Simulation summary

## CdGa4As4Se (Cm, monoclinic), Ge substituting for Ga (site 2 of 4), 1 out of 12
PET-OMat-S (machine-learned potential) results
energy of substitution: 0.92 eV

## Sn2Si3CGe4 (Imm2, orthorhombic), In substituting for Si (site 3 of 3), 1 out of 9
DFT-r2SCAN results
remark: doubtful: it includes the strain energy of another functional's geometry
energy of substitution: 0.49 eV

## B2 cesium chloride, Se substituting for Cl, 1 out of 16
AM05 results
remark: doubtful: it includes the strain energy of another functional's geometry
energy of substitution: 3.22 eV

## SrInAl2As (P3m1, trigonal), Sb substituting for As, 1 out of 6
MACE-MPA-0 (machine-learned potential) results
energy of substitution: 0.46 eV